Computed values

r2SCAN+rVV10 gives a 3-monolayer WS2 film with AbA–BcB–CaC stacking order (registry given bottom first, anions in caps, applied Ez = D/ε0 with z pointing up, frozen ions, vacuum potential offset is upper side minus lower side, applied ramp subtracted) (remark: not checked against measurements) a potential jump in a -2 V/nm applied perpendicular field of -3167.2 mV, a potential jump in a -1 V/nm applied perpendicular field of -1637.4 mV, a potential jump in a -0.4 V/nm applied perpendicular field of -719.8 mV, a potential jump in a 0 V/nm applied perpendicular field of -107.9 mV, a potential jump in a 0.4 V/nm applied perpendicular field of 503.9 mV and a potential jump in a 1 V/nm applied perpendicular field of 1421.5 mV.
rev-vdW-DF2 gives WSe2 (3 ML, layer sequence AbA BcB AbA) (registry given bottom first, anions in caps, applied Ez = D/ε0 with z pointing up, frozen ions, vacuum potential offset is upper side minus lower side, applied ramp subtracted) (remark: not checked against measurements) a potential jump in a -2 V/nm applied perpendicular field of -3402.2 mV, a potential jump in a -1 V/nm applied perpendicular field of -1700.8 mV, a potential jump in a -0.4 V/nm applied perpendicular field of -680.4 mV, a potential jump in a 0 V/nm applied perpendicular field of 0.0 mV, a potential jump in a 0.4 V/nm applied perpendicular field of 680.4 mV and a potential jump in a 1 V/nm applied perpendicular field of 1700.8 mV.
HSE06 on r2SCAN+rVV10 geometries predicts that a parallel bilayer of MoSi2N4 in AbBcBbA BcCaCcB stacking (sites lettered from the bottom, anions in capitals, in an applied vertical field D/ε0, positive upward, atoms held fixed, steps are vacuum above minus below, without the applied field's own drop) (remark: not checked against measurements) has a potential jump in a -2 V/nm applied perpendicular field of -2917.0 mV, a potential jump in a 0 V/nm applied perpendicular field of 125.6 mV and a potential jump in a 2 V/nm applied perpendicular field of 3168.1 mV.
rev-vdW-DF2 predicts that an antiparallel HfSe2 homobilayer with the stacking sequence AbC AcB (registry given bottom first, anions in caps, applied Ez = D/ε0 with z pointing up, frozen ions, vacuum potential offset is upper side minus lower side, applied ramp subtracted) (remark: not checked against measurements) has a potential jump in a -2 V/nm applied perpendicular field of -2032.7 mV, a potential jump in a -1 V/nm applied perpendicular field of -976.0 mV, a potential jump in a -0.4 V/nm applied perpendicular field of -342.2 mV, a potential jump in a 0 V/nm applied perpendicular field of 80.4 mV, a potential jump in a 0.4 V/nm applied perpendicular field of 503.1 mV and a potential jump in a 1 V/nm applied perpendicular field of 1137.2 mV.
rev-vdW-DF2 predicts that a bilayer of MoSSe (Se-Mo-S from the bottom) on MoSSe (S-Mo-Se from the bottom) in AbA BcB stacking (sites lettered from the bottom, anions in capitals, in an applied vertical field D/ε0, positive upward, atoms held fixed, steps are vacuum above minus below, without the applied field's own drop) (remark: not checked against measurements) has a potential jump in a -2 V/nm applied perpendicular field of -2218.1 mV, a potential jump in a -1 V/nm applied perpendicular field of -1128.9 mV, a potential jump in a -0.4 V/nm applied perpendicular field of -475.8 mV, a potential jump in a 0 V/nm applied perpendicular field of -40.1 mV, a potential jump in a 0.4 V/nm applied perpendicular field of 395.7 mV and a potential jump in a 1 V/nm applied perpendicular field of 1048.7 mV.
r2SCAN+rVV10 gives 3-layer H-phase MoTe2 with the stacking sequence AbA-CaC-AbA (registry given bottom first, anions in caps, applied Ez = D/ε0 with z pointing up, frozen ions, vacuum potential offset is upper side minus lower side, applied ramp subtracted) (remark: not checked against measurements) a potential jump in a -2 V/nm applied perpendicular field of -3776.1 mV, a potential jump in a -1 V/nm applied perpendicular field of -1887.9 mV, a potential jump in a -0.4 V/nm applied perpendicular field of -755.3 mV, a potential jump in a 0 V/nm applied perpendicular field of 0.0 mV, a potential jump in a 0.4 V/nm applied perpendicular field of 755.3 mV and a potential jump in a 1 V/nm applied perpendicular field of 1887.9 mV.
HSE06 on r2SCAN+rVV10 geometries gives a parallel bilayer of MoSe2 on WSe2 in AbA BcB stacking (sites lettered from the bottom, anions in capitals, strained to a common lattice, in an applied vertical field D/ε0, positive upward, atoms held fixed, steps are vacuum above minus below, without the applied field's own drop) (remark: not checked against measurements) a potential jump in a -2 V/nm applied perpendicular field of -2277.9 mV, a potential jump in a 0 V/nm applied perpendicular field of -73.3 mV and a potential jump in a 2 V/nm applied perpendicular field of 2130.9 mV.
rev-vdW-DF2 gives the AbA-CaC stacking configuration of an R-type WS2-on-MoS2 bilayer (sites lettered from the bottom, anions in capitals, strained to a common lattice, in an applied vertical field D/ε0, positive upward, atoms held fixed, steps are vacuum above minus below, without the applied field's own drop) (remark: not checked against measurements) a potential jump in a -2 V/nm applied perpendicular field of -1982.7 mV, a potential jump in a -1 V/nm applied perpendicular field of -942.3 mV, a potential jump in a -0.4 V/nm applied perpendicular field of -318.2 mV, a potential jump in a 0 V/nm applied perpendicular field of 97.9 mV, a potential jump in a 0.4 V/nm applied perpendicular field of 514.1 mV and a potential jump in a 1 V/nm applied perpendicular field of 1138.3 mV.
r2SCAN+rVV10 gives an AbbA BccB-stacked parallel GaSe bilayer (registry given bottom first, anions in caps, applied Ez = D/ε0 with z pointing up, frozen ions, vacuum potential offset is upper side minus lower side, applied ramp subtracted) (remark: not checked against measurements) a potential jump in a -2 V/nm applied perpendicular field of -2678.9 mV, a potential jump in a -1 V/nm applied perpendicular field of -1348.0 mV, a potential jump in a -0.4 V/nm applied perpendicular field of -549.9 mV, a potential jump in a 0 V/nm applied perpendicular field of -17.7 mV, a potential jump in a 0.4 V/nm applied perpendicular field of 514.5 mV and a potential jump in a 1 V/nm applied perpendicular field of 1312.7 mV.
r2SCAN+rVV10 gives a 4-layer stack of BN in Ab Bc Ab Bc stacking (registry given bottom first, anions in caps, applied Ez = D/ε0 with z pointing up, frozen ions, vacuum potential offset is upper side minus lower side, applied ramp subtracted) (remark: not checked against measurements) a potential jump in a -2 V/nm applied perpendicular field of -1528.7 mV, a potential jump in a -1 V/nm applied perpendicular field of -706.5 mV, a potential jump in a -0.4 V/nm applied perpendicular field of -213.0 mV, a potential jump in a 0 V/nm applied perpendicular field of 115.9 mV, a potential jump in a 0.4 V/nm applied perpendicular field of 444.9 mV and a potential jump in a 1 V/nm applied perpendicular field of 938.3 mV.
r2SCAN+rVV10 predicts that a 3-layer stack of MoS2 in AbA BcB CaC stacking (sites lettered from the bottom, anions in capitals, in an applied vertical field D/ε0, positive upward, atoms held fixed, steps are vacuum above minus below, without the applied field's own drop) (remark: not checked against measurements) has a potential jump in a -2 V/nm applied perpendicular field of -3189.9 mV, a potential jump in a -1 V/nm applied perpendicular field of -1649.9 mV, a potential jump in a -0.4 V/nm applied perpendicular field of -726.1 mV, a potential jump in a 0 V/nm applied perpendicular field of -110.2 mV, a potential jump in a 0.4 V/nm applied perpendicular field of 505.6 mV and a potential jump in a 1 V/nm applied perpendicular field of 1429.3 mV.
HSE06 on r2SCAN+rVV10 geometries predicts that an antiparallel HfS2 homobilayer with the stacking sequence AbC AcB (registry given bottom first, anions in caps, applied Ez = D/ε0 with z pointing up, frozen ions, vacuum potential offset is upper side minus lower side, applied ramp subtracted) (remark: not checked against measurements) has a potential jump in a -2 V/nm applied perpendicular field of -1814.1 mV, a potential jump in a 0 V/nm applied perpendicular field of 24.3 mV and a potential jump in a 2 V/nm applied perpendicular field of 1863.3 mV.
r2SCAN+rVV10 gives an AbbA BccB-stacked parallel InSe bilayer (registry given bottom first, anions in caps, applied Ez = D/ε0 with z pointing up, frozen ions, vacuum potential offset is upper side minus lower side, applied ramp subtracted) (remark: not checked against measurements) a potential jump in a -2 V/nm applied perpendicular field of -2875.3 mV, a potential jump in a -1 V/nm applied perpendicular field of -1438.0 mV, a potential jump in a -0.4 V/nm applied perpendicular field of -575.9 mV, a potential jump in a 0 V/nm applied perpendicular field of -1.1 mV, a potential jump in a 0.4 V/nm applied perpendicular field of 573.7 mV and a potential jump in a 1 V/nm applied perpendicular field of 1435.8 mV.
rev-vdW-DF2 predicts that a 3-layer MoSe2 nanosheet with AbA CaC AbA interlayer registry (registry given bottom first, anions in caps, applied Ez = D/ε0 with z pointing up, frozen ions, vacuum potential offset is upper side minus lower side, applied ramp subtracted) (remark: not checked against measurements) has a potential jump in a -2 V/nm applied perpendicular field of -3419.8 mV, a potential jump in a -1 V/nm applied perpendicular field of -1709.6 mV, a potential jump in a -0.4 V/nm applied perpendicular field of -683.9 mV, a potential jump in a 0 V/nm applied perpendicular field of 0.0 mV, a potential jump in a 0.4 V/nm applied perpendicular field of 683.9 mV and a potential jump in a 1 V/nm applied perpendicular field of 1709.6 mV.